Zr₃TiS₈ (P4̄3m, no. 215) by r2SCAN (remark: doubtful) -> electron effective mass m* 0.83 m₀
Ba2UMnS6 (Fm-3m), +0.5% uniaxial strain along [110] by HSE06 -> calculated band-gap energy 1.31 eV